Simulation summary

amorphous multicomponent oxide with In, Ga and Zn cations in a mole ratio of 5:1:3, O atom (bonded to 2 In and 2 Zn at 1.99 to 2.26 Å), quenched, defect-free, sample ID 3 / LAK on r2SCAN geometries (remark: such values missed their lab check; a learned potential made the glass) / quadrupole coupling C_Q of ¹⁷O: -2.90 MHz
amorphous indium-gallium oxide (3:1 In:Ga), In atom (bonded to 4 O; to 5 O without the defect; 2.26 Å from the defect) at an O vacancy (charge 0; the missing O was bonded to 3 In; nearest metals In at 1.8 Å, In at 2.2 Å, In at 2.3 Å, In at 2.8 Å and Ga at 3.8 Å) / LAK on r2SCAN geometries (remark: such values missed their lab check, which had only other elements; a learned potential made the glass) / quadrupole coupling C_Q of ¹¹⁵In: 238 MHz